Calculated properties

HISS + one-dimensional multiphonon theory with HSE06 coupling gives the S–C complex (S<sub>C</sub>–C<sub>i</sub>) in 4H-SiC (C(h) site, total magnetization 1 μ_B (q = +1) and 0 μ_B (q = 0), metastable structure at q = 0) (remark: from an extrapolated curve; such values missed their lab check badly, and real capture can be far faster) a direct MPE hole capture cross section at 300 K (initial charge 0) of 6.2e-21 cm².